DFT results

Task: estimate the r2SCAN-D4/SMD//B3LYP-D4 with no outer waters result for the aqueous conversion of [Fe(NO2)(H2O)5]²⁺ (pentagonal bipyramidal, sextet, ligand bound by 2 O) to [Fe(NO2)(H2O)5]²⁺ (octahedral, sextet, ligand bound by 1 N) (ligand, in any protonation state: nitrite) (remark: not checked against measurements).
Answer: standard Gibbs free energy change at 25 °C 10.9 kJ/mol

Q: What does r2SCAN-D4/SMD//B3LYP-D4 with no outer waters give for the aqueous conversion of [As(C2O4)(OH)] (trigonal pyramidal, singlet, ligand bound by 2 carboxyl O) to [As(C2O4)(OH)(H2O)] (seesaw, singlet, ligand bound by 2 carboxyl O) (balanced by liquid water; ligand, in any protonation state: oxalate) (remark: not checked against measurements)?
A: The standard Gibbs free energy change at 25 °C is 6.8 kJ/mol.

Task: estimate the r2SCAN-D4/SMD//B3LYP-D4 with no outer waters result for the aqueous conversion of [Hg(C6H5N3)(OH)(H2O)2]⁺ (distorted seesaw, singlet, ligand bound by 1 ring N, protonated at ring N) to [Hg(C6H5N3)(OH)(H2O)]⁺ (T-shaped, singlet, ligand bound by 1 ring N, protonated at ring N) (balanced by liquid water; ligand, in any protonation state: benzotriazole) (remark: not checked against measurements).
Answer: standard Gibbs free energy change at 25 °C -2.6 kJ/mol

Q: What does LC-ωPBE-D3(BJ)/SMD//B3LYP-D4 with no outer waters give for the aqueous conversion of [Cu(OH)(H2O)5]²⁺ (octahedral, triplet) to [Cu(OH)(H2O)5]²⁺ (octahedral, singlet) (remark: not checked against measurements; a ligand is largely a radical, so the oxidation state is only formal)?
A: The standard Gibbs free energy change at 25 °C is 62.2 kJ/mol.

Q: What does ωB97M-V/SMD//B3LYP-D4 with no outer waters give for the aqueous conversion of [Ga(C4H4O4)(H2O)5]⁺ (octahedral, singlet, ligand bound by 1 carboxyl O) to [Ga(C4H5O4)(OH)(H2O)4]⁺ (octahedral, singlet, ligand bound by 1 carboxyl O, protonated at carboxyl O) (balanced by liquid water; ligand, in any protonation state: succinate) (remark: not checked against measurements)?
A: The standard Gibbs free energy change at 25 °C is -10.7 kJ/mol.

Q: What does r2SCAN-D4/SMD//B3LYP-D4 with no outer waters give for the aqueous conversion of [Ni(C7H5N2)(H2O)5]⁺ (octahedral, triplet, ligand bound by 1 ring N) to [Ni(C7H6N2)(OH)(H2O)4]⁺ (octahedral, triplet, ligand bound by 1 ring N, protonated at ring N) (balanced by liquid water; ligand, in any protonation state: benzimidazole) (remark: not checked against measurements)?
A: The standard Gibbs free energy change at 25 °C is 7.3 kJ/mol.

Task: estimate the LC-ωPBE-D3(BJ)/SMD//B3LYP-D4 with no outer waters result for the aqueous conversion of [ZrCl(H2O)7]³⁺ (dodecahedral, singlet) to [ZrCl(H2O)8]³⁺ (tricapped trigonal prismatic, singlet) (mass-balanced with liquid-phase water) (remark: not checked against measurements).
Answer: standard Gibbs free energy change at 25 °C 27.7 kJ/mol

Q: What does r2SCAN-D4/SMD//B3LYP-D4 with no outer waters give for the aqueous conversion of [TeO2(OH)4]²⁻ (octahedral, singlet) to [TeO3(OH)2]²⁻ (trigonal bipyramidal, singlet) (mass-balanced with liquid-phase water) (remark: not checked against measurements)?
A: The standard Gibbs free energy change at 25 °C is 9.2 kJ/mol.

Q: What does PBE0-D3(BJ)/SMD//B3LYP-D4 with no outer waters give for the aqueous conversion of [Ti(H3SiO4)(OH)3(H2O)2] (distorted octahedral, singlet, ligand bound by 1 O, protonated at O ×3) to [Ti(H3SiO4)(OH)3(H2O)] (trigonal bipyramidal, singlet, ligand bound by 1 O, protonated at O ×3) (balanced by liquid water; ligand, in any protonation state: silicate) (remark: not checked against measurements)?
A: The standard Gibbs free energy change at 25 °C is -10.6 kJ/mol.

Q: What does PBE0-D3(BJ)/SMD//B3LYP-D4 with no outer waters give for the aqueous conversion of [Ga(C2H8N2)(OH)(H2O)3]²⁺ (octahedral, singlet, ligand bound by 2 amine N) to [Ga(C2H8N2)(OH)(H2O)2]²⁺ (trigonal bipyramidal, singlet, ligand bound by 2 amine N) (balanced by liquid water; ligand, in any protonation state: ethylenediamine) (remark: not checked against measurements)?
A: The standard Gibbs free energy change at 25 °C is 9.3 kJ/mol.

Q: What does r2SCAN-D4/SMD//B3LYP-D4 with no outer waters give for the aqueous conversion of [OsO4(OH)2]²⁻ (distorted octahedral, singlet) to [OsO5]²⁻ (trigonal bipyramidal, singlet) (mass-balanced with liquid-phase water) (remark: not checked against measurements)?
A: The standard Gibbs free energy change at 25 °C is -0.5 kJ/mol.

Task: estimate the ωB97M-V/SMD//B3LYP-D4 with 12 explicit outer waters and a learned potential's vibrations result for the aqueous conversion of [YF2(OH)(H2O)5] (square antiprismatic, singlet) to [YF2(OH)(H2O)3] (octahedral, singlet) (mass-balanced with liquid-phase water) (remark: not checked against measurements; unsure by about 10 kJ/mol).
Answer: standard Gibbs free energy change at 25 °C 2.0 kJ/mol